Calculated properties

Task: estimate the PBEsol result for a Sn atom occupying an In lattice site (site 2 of 2) in Rh4NiZnIn2 in P4/mmm (x_Sn = 25%).
Answer: average DOS within approximately ±0.4 eV of the Fermi level 0.720 states/eV per atom, spin polarisation near the Fermi level -35.58 %, net spin magnetisation per cell 3.154 μ_B and largest on-site spin moment 0.800 μ_B

Task: estimate the LDA result for neutral interstitial C in Cu7Zn in Fm-3m (32-atom supercell).
Answer: average DOS within approximately ±0.4 eV of the Fermi level 0.291 states/eV per atom